First-principles data

r²SCAN gives AlW$_3$Hf$_2$ (space group R$\bar{3}$m, #166) a magnetic moment per atom of 0.00 μB/atom.

GGA-PBEsol predicts that NaZnPO4 (space group P21/c) has a magnetic moment per atom of 0.00 μB/atom.

DFT-LDA predicts that Sn$_2$Ba (space group I4$_1$/amd, #141) has a magnetic moment per atom of 0.00 μB/atom.

r²SCAN predicts that PdGd$_2$O$_4$ (space group I4/mmm, #139) has a magnetic moment per atom of 0.00 μB/atom.

r2SCAN+rVV10 gives InLa$_2$S$_4$Cl (space group Pbam, #55) a magnetic moment per atom of 0.00 μB/atom.

r²SCAN gives Ni6ZnSn (space group Fm-3m) a magnetic moment per atom of 0.23 μB/atom.

r²SCAN gives K$_2$S$_2$O$_5$ (space group P2$_1$/m, #11) a magnetic moment per atom of 0.00 μB/atom.

r²SCAN gives GaNi$_4$Ge (space group Pmn2$_1$, #31) a magnetic moment per atom of 0.00 μB/atom.

r2SCAN+rVV10 gives ThSe3 (space group P21/m) a magnetic moment per atom of 0.00 μB/atom.

r²SCAN predicts that Al$_2$Os$_2$SrB (space group P4/mmm, #123) has a magnetic moment per atom of 0.00 μB/atom.

GGA-PBE predicts that rock-salt HoSe (remark: 4f moments left out) has a magnetic moment per atom of 0.00 μB/atom.

r²SCAN gives Bi$_2$NiLa (space group P2$_1$/m, #11) a magnetic moment per atom of 0.00 μB/atom.

GGA-PBE gives KCs$_2$Cl (space group I$\bar{4}$2d, #122) a magnetic moment per atom of 0.00 μB/atom.

r²SCAN gives NaPrMn2Se4 (space group Imma) (remark: 4f moments left out) a magnetic moment per atom of 0.00 μB/atom.

r2SCAN+D4 gives TiTe2 (space group R-3m) a magnetic moment per atom of 0.00 μB/atom.

r2SCAN+D4 predicts that N$_2$S$_3$O·H$_2$O (space group P1, #1) has a magnetic moment per atom of 0.00 μB/atom.

r2SCAN+U predicts that ReNiBiO$_6$ (space group P2$_1$, #4) has a magnetic moment per atom of 0.00 μB/atom.

r²SCAN gives ZnMoO4 (space group P3121) a magnetic moment per atom of 0.00 μB/atom.

r2SCAN+rVV10 gives InClF2 (space group P42/mnm, No. 136) a magnetic moment per atom of 0.00 μB/atom.

r²SCAN gives Bi$_2$Si$_2$O$_7$ (space group P2$_1$/c, #14) a magnetic moment per atom of 0.00 μB/atom.

r²SCAN gives Ca$_2$FeC$_6$N$_6$ (space group P$\bar{3}$1m, #162) a magnetic moment per atom of 0.00 μB/atom.

r2SCAN+U predicts that V$_2$MnO$_5$ (space group Cmcm, #63) has a magnetic moment per atom of 0.00 μB/atom.

r2SCAN+rVV10 gives ZrI$_2$ (space group Pnma, #62) a magnetic moment per atom of 0.00 μB/atom.

r²SCAN predicts that Bi$_2$Sr$_4$O (space group I4/mmm, #139) has a magnetic moment per atom of 0.00 μB/atom.